BeBO₂F (P2₁); DFT (r2SCAN); density: 2.75 g/cm³; signed distance to the hull of all other phases (positive above): 31 meV atom⁻¹; E_coh: 6.23 eV atom⁻¹
Cs2NaCrBr6 (Fm-3m); DFT (PBE); density: 4.04 g/cm³; signed distance to the hull of all other phases (positive above): 24 meV atom⁻¹; E_coh: 2.87 eV atom⁻¹
KAuSe (Cmcm); DFT (PBE); density: 5.38 g/cm³; signed distance to the hull of all other phases (positive above): -40 meV atom⁻¹; E_coh: 2.93 eV atom⁻¹
beta-potassium tetrafluoroargentate(II); r²SCAN+rVV10; density: 3.58 g/cm³; signed distance to the hull of all other phases (positive above): 12 meV atom⁻¹; E_coh: 3.54 eV atom⁻¹